DFT results

crystal, symmetry, theory, ΔE_mix vs. P-421m SrS3 and P-421m CaS3 [meV per atom]
SrCaS6, No. 81, optB88-vdW, 1.849